When InAl3Sb4 (space group I-42m) (-2% biaxial strain in the (100) plane) is calculated with GGA-PBEsol, the average volume per atom is 29.8 Å3/atom.